| formula | space group | system | method | remark | result |
|---|---|---|---|---|---|
| α-quartz SiO2(0001) with a geminal silanol density of 9.7 nm⁻² | - | N atom (in C4H12N, which has no bond to the surface; bonded to 2 H and 2 C; donating 2 H bonds to O) of reacted HNEt2 (turned into C4H12N (with H from the slab, with no bond to the surface)), surface coverage 0.70 nm⁻² | PBEsol ΔSCF on r2SCAN+rVV10 geometries | its lab check passed, but had no case like this; other products may be lower | N 1s core ionization energy (relative to the vacuum level of the surface with no adsorbate, calibrated using one experimental peak) 406.70 eV |
| non-crystalline Ga-Zn oxide of metal composition Ga:Zn = 5:1 | - | O atom (bonded to 3 Ga; 2.89 Å from the defect) at an O vacancy (charge +2; the missing O was bonded to 3 Ga; nearest metals Ga at 1.6 Å, Ga at 2.2 Å, Ga at 2.6 Å, Ga at 3.3 Å and Ga at 3.4 Å) | r²SCAN | such values missed their lab check; a learned potential made the glass; includes a lasting rearrangement of the glass | ¹⁷O C_Q 5.45 MHz; electric-field-gradient (EFG) asymmetry η 0.42 |
| a-In–Ga–Zn–O with cation ratio In:Ga:Zn = 5:1:6 | - | Zn atom (bonded to 4 O; 2.44 Å from the defect) at interstitial H (charge +1; as a hydroxyl; nearest metals Zn at 2.4 Å, Ga at 2.6 Å, Zn at 2.6 Å, Zn at 2.7 Å and In at 2.8 Å) | HSE06 on r2SCAN geometries | such values missed their lab check; a learned potential made the glass; the sign means little, as η is near 1 | C_Q(⁶⁷Zn) -12.4 MHz |
| Mo(110) (clean) | - | band of the rock of CH3 bonded to Pt (the lower in wavenumber of 2 such; one mode per cell) at the reacting site after the step Pt(MeCp)Me3 → Pt(MeCp)Me2* + Me*, simulation cell of 1.1 nm² | PBEsol | such values missed their lab check in r2SCAN+rVV10; other bonds also changed, which the equation doesn't show; the product may have lower forms | harmonic frequency ω 673 cm-1 |
| hydroxylated monoclinic HfO2(001), with 7.6 bridging OH per nm², then modified (added HF: 0.9 per nm²) | - | recoil ejection of HfF from the surface, kick along the outward normal to the group HfF as a whole, which has 6 Hf-O bonds to the surface and whose Hf lies 1.90 Å below the highest atom, 1.06 nm² cell at 0 K, one trajectory after a recoil of 18.02 eV, the departing fragment being the kicked atoms with any ligands that hung on them, less any that have broken away | r2SCAN molecular dynamics | may be off, as the trajectory didn't conserve energy well | out-of-plane kinetic energy of the departing fragment at 115.82 fs 4.64 eV; out-of-plane kinetic energy of the departing fragment at 140.09 fs 4.67 eV; out-of-plane kinetic energy of the departing fragment at 163.88 fs 4.00 eV; out-of-plane kinetic energy of the departing fragment at 188.2 fs 4.01 eV; out-of-plane kinetic energy of the departing fragment at 215.06 fs 3.34 eV; out-of-plane kinetic energy of the departing fragment at 243.98 fs 2.76 eV |
| reaction WH2Cp2(g) + 2 NH3(g) → W(s) + 4 C2H4(g) + 2 HCN(g) | - | - | RPBE//rev-vdW-DF2 | this method missed its lab check, putting depositions too far uphill | reaction energy (electronic) 2.60 eV; reaction free energy at 200 °C with each gas at 1 bar -0.22 eV; reaction free energy at 300 °C with each gas at 1 bar -0.76 eV; reaction free energy at 400 °C with each gas at 1 bar -1.30 eV |
| adsorbed Au monomer at a type-B step (triangular microfacet) on Ir(111) | - | - | transition-state theory on r2SCAN+rVV10 | this method missed its lab check on barriers; the program warned about an electronic state; only a scale, as the barrier is under 3 kT | on-terrace surface-diffusion hopping rate per path at 400 °C 6.3e+10 s⁻¹ |
| bare Cu(111) | - | C atom (bonded to 3 H and C; one of 4 alike) of intact adsorbed Hf(NEtMe)4, coverage 0.67 per nm² | PBEsol ΔSCF on r2SCAN+rVV10 geometries | not checked against measurements; the hole is probably overscreened in this small cell; a charge-transfer final state, so the main line may lie higher | core-level C 1s binding-energy shift (relative to C bonded to 3 H and C in gaseous Hf(NEtMe)4, after adding the adsorbate-free surface's work function) 0.43 eV |
| amorphous HfAl2O5 network | - | one N2 molecule, at one cell's bottleneck, in a ring of 4 Al, 1 Hf and 5 O atoms, centred 1.92 Å from the nearest atom of the undisturbed glass, closest contact N to Hf 2.29 Å | PBE0-D3(BJ) on r2SCAN+rVV10 geometries | not checked against measurements; a learned potential made the glass; for the intact gas, which may also react with the glass | overall permeation barrier along the optimal minimum-energy path (MEP) through the glass, referenced to the isolated gas species 4.34 eV |
| acid-hydrolytic breaking of the Si-H bond of SiH2(SiH3)-H by H3O⁺ in water, a cluster representing silicon | - | 3 more waters included explicitly, 1 mol dm⁻³ etchant, proceeds directly with no adduct | LC-ωPBE-D3(BJ)/SMD//B3LYP-D4 | this method missed its lab check; the change with temperature is unreliable; probably too high, as the hydronium must stay beside the bond | log10 of the per-bond transition state theory rate in s⁻¹ at 80 °C in 1 M etchant -8.6; log10 of the per-bond transition state theory rate in s⁻¹ at 160 °C in 1 M etchant -6.2 |
| TiB2 | P6/mmm | Au migration by the vacancy mechanism, on Ti's site, paired with a vacancy of Ti | r²SCAN | - | Bader charge on Au in the most stable configuration -0.09 e; Au magnetic moment in the lowest-energy configuration 0 Bohr magnetons; ground-state relaxation volume 4.6 Å3; d_min(Au-B) in the lowest-energy configuration 2.23 Å; d_min(Au-Ti) in the lowest-energy configuration 2.83 Å |
| the reaction SiCl4* → SiCl3* + Cl* on Si-terminated NbSi2(10-12) precovered with 5.2 I per nm² | - | 1.53 nm² cell | rev-vdW-DF2 | this method missed its lab check on clean surfaces' barriers; the surface itself rearranges | forward activation barrier from the adsorbed reactant 1.21 eV; Ea,app (from the gas-phase reactant) 0.75 eV; coverage-induced shift of the transition-state energy from its clean-surface value, both relative to the gas phase 0.71 eV |
| gaseous NbF5 | - | name: niobium pentafluoride | binary-encounter-Bethe (BEB) theory on G0W0 levels//ωB97X-D3(BJ) | not checked against measurements | total electron-impact ionization cross section at 500 eV 5.91 Å²; total electron-impact ionization cross section at 1000 eV 3.78 Å² |
| ScAl | Pm-3m | free-standing 1.32 nm diameter [100] nanowire, 24 atoms per repeat, as Al12Sc12 | RPBE on rescaled r2SCAN geometries | this method missed its lab check on elements' work functions | Φ 3.46 eV |
| interstitial H in amorphous In-Ge oxide (In:Ge = 5:1) | - | 155-atom sample no. 6 | HISS | a learned potential made the glass; the activation energy is too high, to judge by measurements on In-Ga-Zn oxides | migration energy for long-range transport measured from the global-minimum site, charge state +1 1.28 eV |
| reaction Pt(CH2CHCH2)2(g) → Pt(s) + 7/4 CH2CCH2(g) + 3/4 CH4(g) | - | - | ωB97M-V with measured sublimation enthalpies | this method missed its lab check | ΔH_298K for the reaction 0.12 eV |
| heavily beryllium-doped GaAlAs2 (P-4m2) with 12.5% gallium-site substitution (1.4×10²¹ cm⁻³) | - | ordered alloy phase, periodic dopants in the neutral charge state, undoped r2SCAN lattice vectors, spin-orbit effects omitted | r²SCAN | the same calculation in HSE06 missed its lab check | calculated change in Eg on adding as many holes to the undoped host in jellium 0.026 eV; absorption-edge upshift ΔE (undoped host + jellium, same hole concentration p) 0.409 eV; optical effective mass m*_opt of the dopant-free host with as many holes and a uniform neutralizing background 0.514 m₀; unscreened plasma energy of the pristine host with as many holes and a uniform compensating background charge 1.92 eV |
| F_O in amorphous In-Ga oxide (In:Ga = 2:1) | - | O site with original O–In bond lengths of 2.12, 2.15, 2.24 and 2.26 Å, EF at the CBM, referenced to ½F2 and ½O2 | HSE06 | a learned potential made the glass; not checked against measurements; one site in one model; it settled at another place or with other bonds; includes a lasting rearrangement of the glass | E^f (q = +1) -1.66 eV |
| CoSi | P213, no. 198 | He trapped at a vacancy of Si | r2SCAN+rVV10 on rescaled r2SCAN geometries | not checked against measurements | log10 of the vacancy-to-host-atom ratio at which half of the helium is trapped at 100 °C -54.6; log10 of the vacancy-to-host-atom ratio at which half of the helium is trapped at 400 °C -30.1; log10 of the vacancy-to-host-atom ratio at which half of the helium is trapped at 800 °C -18.8 |
| non-crystalline Ga-Zn oxide of metal composition Ga:Zn = 1:5 | - | O atom (of a hydroxyl; neighbours Zn at 2.01 Å (which has 4 O), Zn at 2.04 Å (4 O), Zn at 2.24 Å (5 O); H at 0.987 Å; 0.99 Å from the defect) at interstitial H (charge -1; as a hydroxyl; nearest metals Zn at 2.3 Å, Zn at 2.3 Å, Ga at 2.4 Å, Zn at 2.4 Å and Zn at 2.6 Å) | LAK ΔSCF on r2SCAN geometries | a learned potential made the glass; it may ionize in a larger cell; metals trap two of the electrons, and in HSE06 such forms are almost never as stable as charge +1; without the cell's charged background, about 0.2 eV higher per unit of positive charge | O 1s chemical shift in binding energy, referenced to the average of all O sites in the defect-free film 1.07 eV |
| hydroxylated β-Ga2O3(010), with 5.8 terminal OH and 5.8 bridging OH per nm² | - | surface Ga atom (bonded to 5 O, and to N of the adsorbate; 1.6 Å below the adsorbate-free surface's top heavy atom) beside the adsorbed product of the step O-H* + ZrCp(NMe2)3 → O-Zr(C5H5)(NMe2)2* + HNMe2, coverage 0.73 per nm² | r2SCAN+rVV10 | the product may have lower forms | shortest Ga-O bond distance 1.92 Å; longest Ga–O bond 2.15 Å; Ga–N bond length to the adsorbate 2.11 Å |
| reaction Rh(MeCp)(chd)* → Rh(MeCp)* + chd* on Rh(111) precovered with 7.6 CO per nm² | - | 1.57 nm² cell, chd: 1,3-cyclohexadiene | RPBE//rev-vdW-DF2 | the barrier may be too high, as the path starts above the reactants' lowest state; the reactant is unbound in this method, so this means little | forward activation barrier from the adsorbed reactant 1.54 eV |
| GaN | - | defect pair of a P-for-N substitution and an interstitial H atom (P_N–H_i), spin magnetic moments of 1 and 0 μB in charge states 0 and -1, respectively, metastable in charge state 0 | r²SCAN | one charge is never the lowest (negative U) | mass-weighted structural difference ΔQ = (Σ mi ΔR_i²)^½ between charge states 0 and -1 1.70 amu^½ Å; largest atomic displacement between the 0 and -1 charge states 0.15 Å |
| second intermediate that forms as water, with the help of NH3, splits the Si–N bond of the silicon nitride model cluster Si(NHSiH3)(OH)2-NHSiH3 in aqueous solution | - | 3 further explicit waters, etchant at 1 mol/L, associative path; at this point: adduct | B3LYP-D4/C-PCM | - | Si-N bond distance (bond to the leaving group) 2.173 Å |
| Ta(110) (clean surface) | - | surface Ta atom (bonded to 10 Ta, and to As of the adsorbate; level with the adsorbate-free surface's top heavy atom) beside reacted AsH3 (split into As (on Ta) and 3 × H (on Ta)), surface coverage 0.81 nm⁻² | r2SCAN ΔSCF on r2SCAN+rVV10 geometries | its lab check passed, but had no case like this; other products may be lower | Ta 4f7/2 core-level binding energy (CLBE, Fermi-level reference, aligned to one measured peak) 21.82 eV; binding energy offset of the tantalum 4f7/2 photoemission peak from the substrate's own peak 0.25 eV; initial-state contribution to the Ta 4f7/2 core-level shift relative to the substrate peak 0.29 eV; relaxation contribution to the Ta 4f7/2 chemical shift with respect to the substrate peak -0.04 eV |
| elementary step SiCH3* → CH3* + Si* on the Al/Cu-terminated θ-CuAl2(101) surface | - | - | r2SCAN+rVV10//rev-vdW-DF2 | the same calculation in rev-vdW-DF2 missed its lab check | forward activation barrier from the adsorbed reactant 1.01 eV |
| sliding parallel MoSi2N4 bilayer, from AbBcBbA BcCaCcB to AbBcBbA CaAbAaC stacking | - | εxx = εyy = +2%, atomic planes listed from the bottom, A/B/C for anions and a/b/c for cations | LDA | not checked against measurements | C11 component of the monolayer's 2D stiffness tensor 496.3 N/m; C12 component of the monolayer's 2D stiffness tensor 132.5 N/m |
| pristine (001) facet of C54-type TiSi2 | - | Cl atom (in CH3Cl2Si; bonded to Si, and to Ti of the surface; one of 2 alike) of reacted SiMeCl3 (split into CH3Cl2Si (on Si and Ti) and Cl (on Ti)), surface coverage 0.64 nm⁻² | r2SCAN ΔSCF on r2SCAN+rVV10 geometries | not checked against measurements; the thin slab distorts; the surface is metastable, as it has a lower form; other products may be lower | core-level Cl 2p3/2 binding-energy shift (relative to Cl bonded to Si in gaseous SiMeCl3, after adding the adsorbate-free surface's work function) -2.32 eV; initial-state part of the Cl 2p3/2 shift (relative to Cl bonded to Si in gaseous SiMeCl3, after adding the adsorbate-free surface's work function) 0.30 eV; final-state (screening) part of the Cl 2p3/2 shift (relative to Cl bonded to Si in gaseous SiMeCl3, after adding the adsorbate-free surface's work function) -2.62 eV |
| cubic diamond (C) | - | defect pair of a substitutional N impurity and a substitutional O impurity (NC–OC), charge 0, spin 1/2, about Cs symmetry, nucleus: C with 4 C at 1.54 to 1.55 Å, 2.51 Å from the atom with the most spin, mean of 2 alike | HSE06 | - | principal ¹³C hyperfine coupling constant of smallest magnitude 13.2 MHz; middle principal component of the carbon-13 HFC tensor (ordered by magnitude) 13.8 MHz; ¹³C hyperfine tensor eigenvalue with the largest absolute value 17.9 MHz; core-polarization contribution to the ¹³C isotropic hyperfine coupling constant -0.93 MHz |
| hydroxylated α-Al2O3 (0001) with a bridging OH density of 15.3 nm⁻² | - | reaction O-GaEt2* + H2O → O-GaEt(OH)* + C2H6 (co-reactant's ligand exchange; following O-H* + GaEt3 → O-GaEt2* + C2H6; the grafted Ga is bonded to one O and one OH of the surface), simulation cell of area 1.37 nm² | r2SCAN+rVV10 | - | newly formed Ga–O bond distance in the final state 1.87 Å |
| reaction Sc(MeCp)3* → Sc(cyclo[C(CH2)CHCHCHCH])(MeCp)2* + H* on Al/Sc-terminated Al3Sc(111) precovered with 2.5 CH3CH(CH2)CH3 per nm² | - | A = 2.03 nm² | r2SCAN+rVV10//rev-vdW-DF2 | the same calculation in rev-vdW-DF2 missed its lab check on clean surfaces' barriers; the surface itself rearranges; the layer rearranges into a higher form than its reference, and a lower one may exist; any barrier to entering the layer is left out | Ea,app (from the gas-phase reactant) -0.16 eV |
| GaAs | - | defect pair of an O-for-As substitution and a S-for-As substitution (OAs–SAs), charge +1, spin 1/2, about Cs symmetry, nucleus: As with 4 Ga at 2.45 to 2.47 Å, 10.12 Å from the atom with the most spin | r2SCAN on HSE06 geometries | this charge is never the stable one | N↑ − N↓ in the atom's Voronoi cell 0.004 electrons |